First-principles data

Q: What does DFT-HSE06 give for the vacancy–C complex (VO–CO) in monoclinic hafnium dioxide (on the O site with 4 Hf neighbours at a mean 2.20 Å and the O site with 3 Hf neighbours at a mean 2.08 Å, net spin 1 μB at charge +1 and 0 μB at charge 0) (remark: one charge is never the lowest (negative U); such barriers missed their lab check, and real ones can be far lower)?
A: The classical electron capture barrier at charge +1 from the configuration coordinate diagram is 1.35 eV and the activation barrier for capture of an electron at charge +1, Marcus model is 1.37 eV.